crystal & space group & theory & magnetic moment [μB per atom] \\
\hline
TlLaTe2 & P63/mmc, no. 194 & r2SCAN & 0.00 \\
KCuFe2O4 & C2, no. 5 & r2SCAN & 0.00 \\